{"formula": "V4C3N", "sg": "Pm-3m", "xc": "DFT (PBE)", "density of states within about 0.2 eV of the Fermi energy [states/eV per atom]": 0.596}
{"formula": "Ta2W3", "sg": "Fmmm, No. 69", "case": "+2% strain along the [100] axis, no transverse cell relaxation", "xc": "DFT (PBEsol)", "density of states within about 0.2 eV of the Fermi energy [states/eV per atom]": 0.599, "E_strained − E_unstrained [meV per atom]": 8.240, "uniaxial stress (tension positive) [GPa]": 7.718}
{"formula": "Ti2SiGe3", "sg": "C2", "case": "+1% uniaxial strain along [001]", "xc": "WC", "density of states within about 0.2 eV of the Fermi energy [states/eV per atom]": 0.373}
{"formula": "Li2Au", "sg": "R3m, No. 160", "xc": "rev-vdW-DF2", "density of states within about 0.2 eV of the Fermi energy [states/eV per atom]": 0.349, "mean Fermi velocity ⟨vF⟩ [10⁵ m/s]": 8.743}
{"formula": "MoAs2", "sg": "C2/m, No. 12", "case": "sheared by +1.8% between the [001] and [010] axes", "xc": "r2SCAN meta-GGA", "density of states within about 0.2 eV of the Fermi energy [states/eV per atom]": 0.323, "E_strained − E_unstrained [meV per atom]": 1.288, "τ [GPa]": 1.352}
{"formula": "VPtSi", "sg": "F-43m, No. 216", "xc": "vdW-DF2", "density of states within about 0.2 eV of the Fermi energy [states/eV per atom]": 0.799, "mean Fermi velocity ⟨vF⟩ [10⁵ m/s]": 1.567, "spin polarization near the Fermi level [%]": 99.85, "largest atomic spin magnetic moment [Bohr magnetons]": 1.048}
{"formula": "In3Ga", "sg": "Cmmm, No. 65", "case": "under 4 GPa", "xc": "r2SCAN meta-GGA", "density of states within about 0.2 eV of the Fermi energy [states/eV per atom]": 0.395}
{"formula": "Ag2CuPb", "sg": "P-6m2, No. 187", "case": "under 4 GPa", "xc": "DFT-LDA", "density of states within about 0.2 eV of the Fermi energy [states/eV per atom]": 0.339}
{"formula": "NbNiSi", "sg": "F-43m, No. 216", "xc": "DFT (PBE)", "density of states within about 0.2 eV of the Fermi energy [states/eV per atom]": 0.953, "mean Fermi velocity ⟨vF⟩ [10⁵ m/s]": 3.057, "modulus of rigidity (Hill average) [GPa]": 70.15, "VRH-averaged elastic modulus E [GPa]": 185.8, "elastic stiffness coefficient c11 [GPa]": 261.8, "elastic stiffness coefficient c12 [GPa]": 133.9}
{"formula": "TiWN", "sg": "P31m", "case": "+2.4% biaxial strain in the (0001) plane, other dimensions held", "xc": "DFT-LDA", "density of states within about 0.2 eV of the Fermi energy [states/eV per atom]": 0.466}
{"formula": "L10 FeNi", "sg": "P4/mmm", "xc": "r2SCAN meta-GGA", "density of states within about 0.2 eV of the Fermi energy [states/eV per atom]": 0.566, "mean Fermi velocity ⟨vF⟩ [10⁵ m/s]": 5.369, "spin polarization near the Fermi level [%]": -51.21, "largest atomic spin magnetic moment [Bohr magnetons]": 2.832, "experiment": "Fe0.5Ni0.5 (alloy, Fm-3m): ordered moment 2.54 μB (single crystal, for Fe, 300 K, disordered, neutron scattering)"}
{"formula": "C15 MgZn2", "sg": "Fd-3m, No. 227", "case": "initial space group Fd-3m", "xc": "revTPSS", "density of states within about 0.2 eV of the Fermi energy [states/eV per atom]": 0.229}
{"formula": "CoRu2Si6", "sg": "Immm, No. 71", "xc": "DFT (PBEsol)", "density of states within about 0.2 eV of the Fermi energy [states/eV per atom]": 0.321}
{"formula": "InAlGe", "sg": "P6_3/mmc, No. 194", "case": "under 8 GPa", "xc": "DFT (PBE)", "remark": "doubtful", "density of states within about 0.2 eV of the Fermi energy [states/eV per atom]": 0.487}
{"formula": "CoCu2", "sg": "P-3m1, No. 164", "xc": "TPSS", "density of states within about 0.2 eV of the Fermi energy [states/eV per atom]": 0.640, "mean Fermi velocity ⟨vF⟩ [10⁵ m/s]": 4.572, "spin polarization near the Fermi level [%]": -49.38, "largest atomic spin magnetic moment [Bohr magnetons]": 1.526}
{"formula": "FeAg", "sg": "R-3m, No. 166", "case": "+1.6% biaxial strain parallel to (10-10)", "xc": "DFT (PBE)", "density of states within about 0.2 eV of the Fermi energy [states/eV per atom]": 0.925, "mean Fermi velocity ⟨vF⟩ [10⁵ m/s]": 3.810, "spin polarization near the Fermi level [%]": -68.01, "largest atomic spin magnetic moment [Bohr magnetons]": 2.842, "E_strained − E_unstrained [meV per atom]": 4.253, "mean in-plane stress σ∥ (positive = tensile) [GPa]": 2.690}